Calculated properties

Q: What does r2SCAN give for Hf3Zr4Co2 in C2/m, #12?
A: The zz component of the Co electric-field-gradient tensor in its principal axis system is 6.77 ×10²¹ V/m², the quadrupole asymmetry parameter for cobalt is 0.46, the magnitude of the Co quadrupole coupling constant is 68.8 MHz and the highest-frequency Co NQR line is 14.4 MHz.

Task: estimate the r2SCAN result for Zr4FeAl in P4/mcc.
Answer: volume scaling exponent of the magnetic moment 1.63 and hydrostatic bulk modulus 105 GPa

Q: What does r2SCAN give for SrPt3Cu2 in P6/mmm, #191?
A: The mean atomic volume is 17 Å³/atom.

Task: estimate the r2SCAN result for Cu2Au4Ge in Cmmm, #65.
Answer: average Bader volume of Cu 11.3 Å3, average Bader volume of Au 19.8 Å3 and average Bader volume of Ge 13.7 Å3

Task: estimate the r2SCAN result for hauerite (MnS2) in Pa-3.
Answer: elastic stiffness constant C11 122 GPa, elastic stiffness constant C12 38.0 GPa and elastic stiffness constant C44 37.6 GPa

Task: estimate the r2SCAN result for Sr2Pt3AuIn4 in P-4m2.
Answer: strontium 4d density of states at the Fermi energy per eV per strontium atom 0.39, platinum 5d density of states at the Fermi energy per eV per platinum atom 0.24, gold 5d density of states at the Fermi energy per eV per gold atom 0.081, indium 5s density of states at the Fermi energy per eV per indium atom 0.083 and indium 5p density of states at the Fermi energy per eV per indium atom 0.49

Q: What does r2SCAN+rVV10 give for C20H26N4O6 in P-1?
A: The mean atomic volume is 8 Å³/atom.

Task: estimate the r2SCAN result for CoAlGe in Pnma, #62.
Answer: zz component of the Co electric-field-gradient tensor in its principal axis system 3.46 ×10²¹ V/m², quadrupole asymmetry parameter for cobalt 0.91, magnitude of the Co quadrupole coupling constant 35.1 MHz, highest-frequency Co NQR line 6.85 MHz, zz component of the Al electric-field-gradient tensor in its principal axis system 3.34 ×10²¹ V/m² and quadrupole asymmetry parameter for aluminum 0.87